First-principles data

formula  space group  system  theory  hole mass (harmonic mean over directions) [m_e]
β-cristobalite silicon dioxide  I-42d  at 2 GPa  PBE+D3  5.694
tetragonal CdZnS<sub>2</sub> (cadmium zinc sulfide)  P-4m2  -  LDA  0.305